When a Ga atom (bonded to 5 O; 2.18 Å from the defect) at an O vacancy holding two H (charge +2; as one H on metal and a hydroxyl; the missing O was bonded to 3 Ga; nearest metals Ga at 1.8 Å, Ga at 1.9 Å, Ga at 2.2 Å, Ga at 2.8 Å and Ga at 2.9 Å) in am-Ga2O3 is calculated with r2SCAN (remark: such values missed their lab check; a learned potential made the glass; the sign means little, as η is near 1), the C_Q (e²qQ/h) of ⁷¹Ga is -10.2 MHz and the quadrupolar asymmetry parameter η_Q is 0.90. We ran HSE06 ΔSCF on r2SCAN geometries on an In atom (with a share of the trapped electrons; neighbours O at 2.11, 2.19, 2.34 and 2.43 Å; H at 2.22 Å; nearest metal Ga at 2.60 Å; 2.13 Å from the defect) at an O vacancy holding one H (charge -1; as H on metal; the missing O was bonded to 1 In, 1 Ga and 1 Zn; nearest metals Ga at 1.7 Å, In at 2.1 Å, Zn at 2.5 Å, Ga at 2.9 Å and Ga at 3.1 Å) in non-crystalline In–Ga–Zn oxide with [In]:[Ga]:[Zn] = 1:2:1 (remark: not checked against measurements; a learned potential made the glass; it may ionize in a larger cell; metals trap two of the electrons, and in HSE06 such forms are almost never as stable as charge +1; without the cell's charged background, about 0.2 eV higher per unit of positive charge) and found that its In 3d core-level binding energy shift relative to the In average in the defect-free film is -0.69 eV. When the gas-phase reaction GeF3(OH) → GeF3 + OH is calculated with a collision-limit estimate on ωB97M(2)//PBE0-D3(BJ) (remark: not checked against measurements), the upper-limit estimate of log10(k_∞ / s⁻¹) at T = 200 °C is -30.5, the upper-limit estimate of log10(k_∞ / s⁻¹) at T = 300 °C is -22.1 and the upper-limit estimate of log10(k_∞ / s⁻¹) at T = 400 °C is -16.2. We ran r2SCAN+rVV10 on rescaled rev-vdW-DF2 geometries on a single Sb-for-Mo substitution 0.6 Å under the terminating Si plane of Mo3Si(110) (Sb moves off-site on relaxation) (remark: the same calculation in rev-vdW-DF2 missed its lab check on pure metals) and found that its ΔE_sub (Sb from SbH3(g) − 3/2 H2(g), Mo to Mo(s)) is -0.74 eV and its energy change on moving the impurity to this site from an equivalent site 4.1 Å below the surface is -2.55 eV. We ran ωB97M-V without VV10//ωB97X-D3(BJ) on gaseous BMe2(NEtMe) (name: (ethylmethylamino)dimethylborane) and found that its magnitude of the dipole moment is 1.30 D. We ran r2SCAN on an O atom (bonded to 2 In and 1 Ga; to 2 In and 1 Zn without the defect; 2.69 Å from the defect) at interstitial H (charge -1; as a hydroxyl; nearest metals Ga at 2.3 Å, In at 2.4 Å, Ga at 2.4 Å, Ga at 2.6 Å and In at 3.0 Å) in am-InGaZnO4 (remark: such values missed their lab check; a learned potential made the glass; metals trap two of the electrons, and in HSE06 such forms are almost never as stable as charge +1; includes a lasting rearrangement of the glass) and found that its ¹⁷O C_Q is 3.26 MHz and its quadrupolar asymmetry parameter η_Q is 0.89. We ran r2SCAN+rVV10 on H2S adsorbed on dried amorphous SiO2, with strained, exposed Si and 1.4 free OH per nm² (coverage 0.69 per nm², intact) (remark: one small patch, and a learned potential made the glass; the surface is metastable, as it has a lower form) and found that its distortion energy of the surface on adsorption is 0.60 eV, its deformation energy of the adsorbate is 0.00 eV, its E_int between the deformed adsorbate and surface is -1.10 eV, its E_ads,nl (nonlocal dispersion part of the adsorption energy) is -0.13 eV, its change in zero-point vibrational energy on adsorption is 0.10 eV and its highest harmonic wavenumber of the adsorbate is 2694 cm^-1. We ran ωB97M-V//ωB97X-D3(BJ) on the gas-phase dissociation SiCl3(NCO)⁻ → SiCl2(NCO) + Cl⁻ (remark: not checked against measurements) and found that its energy change on dissociation at 0 K is 1.90 eV. When two-layer ZrSe2 with antiparallel alignment and atomic planes ordered AbC AcB from bottom to top (out-of-plane pressure of 8 GPa, stacking labeled bottom to top, anions in uppercase) is calculated with LDA (remark: not checked against measurements), the vdW gap d_vdW (atomic plane to atomic plane) is 2.465 Å, the electrostatic potential jump from the vacuum below to the vacuum above is 108.4 mV, the rigid-layer shear mode frequency is 28.2 cm^-1, the interlayer breathing mode of rigid layers is 69.4 cm^-1 and the interlayer electrostatic potential difference (top minus bottom, averaged over each layer's atoms) is 76.6 mV. When the gas-phase ion-pair formation e⁻ + Ta(O)Me2 → Ta(O)Me⁺ + CH3⁻ + e⁻ is calculated with CCSD(T)//ωB97X-D3(BJ) (remark: not checked against measurements), the thermodynamic energy threshold E_thr at 0 K is 10.54 eV. We ran optB88-vdW//rev-vdW-DF2 on the loss of one H atom from adsorbed CH3NH to the Ir(111) surface, leaving CH2NH* and H* (remark: not checked against measurements) and found that its ΔE_rxn (species adsorbed separately) is -0.24 eV. We ran HSE06 on polar Pca2₁ ZrO2 containing Be on 6.25% of cation sites together with compensating O-site vacancies on 3.12% of O sites (stress-free, Zr30Be2O62 SQS supercell, one configuration) (remark: not checked against measurements) and found that its mean optical dielectric constant is 4.50. When an inhibitor layer of benzoic acid (bound by PhCOOH → C7H5O2* + ½ H2) on clean (110) surface of tungsten (1.48 nm² periodic slab, molecular surface concentration 0.7 nm⁻²) is calculated with r2SCAN+rVV10, the fractional surface coverage by the molecules' van der Waals spheres is 0.30, the largest gap diameter is 7.3 Å and the mean height of the topmost atoms of the molecules above the surface is 2.9 Å. When the dissociation of HfCl2(NH2)⁺ into HfCl2 and NH2⁺ in the gas phase is calculated with ωB97M-V//ωB97X-D3(BJ) (remark: not checked against measurements), the energy change on dissociation at 0 K is 8.44 eV. We ran r2SCAN+rVV10 on one Au atom on free-standing pristine monolayer 1T-PtSe2 (where it lands) and found that its q_Bader(Au) is 0.02 e and its shortest Au–Se interatomic distance is 2.69 Å. We ran PBE0-D3(BJ)//ωB97X-D3(BJ) on gaseous WCl5(NCMe) (name: (acetonitrile)pentachlorotungsten) (remark: not checked against measurements) and found that its first vertical ionization energy is 7.91 eV, its adiabatic ionization potential is 7.73 eV, its electron affinity (vertical) is 2.67 eV, its adiabatic electron affinity EA_ad is 2.98 eV and its anion vertical electron detachment energy (VEDE) is 3.20 eV.